First-principles data

| Compound | Theory | Remark | Relative energy of the surface-bond-cleaving geometry versus the lowest-lying intact geometry [eV] |
|---|---|---|---|
| Pd_5 on fully CH3-terminated Si(111) (one CH3 on each top Si atom) | r2SCAN+rVV10 | this method missed its lab check; reactions weren't searched for, so a lower one may exist | -6.58 |
| 4-atom Co cluster on TiN(111) capped by 1 ML F occupying the N sites of the following layer | r2SCAN+rVV10 | an idealized termination; this method missed its lab check; reactions weren't searched for, so a lower one may exist | -2.35 |
| Ir_2 adsorbed on F-covered α-cristobalite SiO2(101) (4.9 F/nm²) | r2SCAN+rVV10 | this method missed its lab check; reactions weren't searched for, so a lower one may exist | -0.80 |